We ran DFT (r2SCAN) on Y2Pd4GaAl3 intermetallic (P-4m2, #115) and found that its Pd–Al nearest-neighbor distance is 2.42 Å, its Pd–Ga nearest-neighbor distance is 2.52 Å and its Y–Pd nearest-neighbor distance is 3.23 Å.
When LaSnO (P4/nmm) is calculated with DFT (r2SCAN), the λ at the reflectance dip is 570 nm and the R_min at the reflectivity dip is 40 %.
When the dysprosium iron boride DyFeB4 (Pbam, #55) is calculated with DFT (r2SCAN) (remark: 4f moments left out), the d ln μ/d ln V of the magnetic moment μ is 2.88 and the bulk modulus −V(∂P/∂V) is 197 GPa.
When La2Ir4GaAs3 (P-4m2) is calculated with DFT (r2SCAN), the arsenic 4p occupation number per atom is 3.4 and the occupied As 4p band center relative to the Fermi level is -4.99 eV.
We ran r2SCAN+U on NiV2Te2O10 (P-1, #2) and found that its C24 is -4.0 GPa, its C25 is 9.5 GPa, its C26 is 20.0 GPa, its C34 is -13.0 GPa, its C35 is 12.3 GPa and its C36 is -5.9 GPa.
When the sodium tantalum fluoride Na3TaF8 (C2/c, #15) is calculated with DFT (r2SCAN), the electron DOS mass mde is 11 m_e, the effective conduction band density of states (300 K) is 9.1e+20 per cm³, the energy separation to the next conduction band is 0.00 eV, the hole effective mass is 22 m_e, the valence band DOS mass is 17 m_e and the effective density of states at the valence band edge at room temperature is 1.8e+21 per cm³.
We ran DFT (r2SCAN) on the manganese zirconium selenide MnZr3Se6 (R-3, #148) and found that its enthalpy of formation is -1.46 eV per atom.
When Cs6H2Br3Cl (C2/m) is calculated with r2SCAN+rVV10, the enthalpy of formation is -1.48 eV per atom.
We ran r2SCAN+U on the potassium sodium plutonium bromide KNaPuBr6 (P-31c, #163) and found that its energy above the convex hull is 10 meV per atom and its ρ is 3.91 g/cc.
When the lanthanum rhodium arsenide LaRh5As2 (Immm, #71) is calculated with DFT (r2SCAN) (remark: metallic, and in good metals electrons carry most of the heat), the B/G is 2.39, the longitudinal speed of sound is 5.26 km/s, the transverse sound velocity is 2.73 km/s, the average sound speed v_avg is 3.05 km/s, the θD is 355 K and the lower limit of lattice thermal conductivity is 0.91 W/m·K.
We ran DFT (r2SCAN) on the tantalum nickel germanide Ta4NiGe (I422, #97) and found that its EFG tensor eigenvalue Vzz for Ta is -14.6 ×10²¹ V/m², its EFG asymmetry (Ta) is 0.34, its abs(CQ) for Ta is 1120 MHz, its maximum tantalum nuclear quadrupole resonance (NQR) frequency is 237 MHz, its EFG tensor eigenvalue Vzz for Ni is 3.69 ×10²¹ V/m² and its EFG asymmetry (Ni) is 0.00.
We ran DFT (r2SCAN) on the hafnium zirconium titanium nitride HfZr2TiN4 (P2/m, #10) and found that its D(EF) is 0.35 per eV per atom.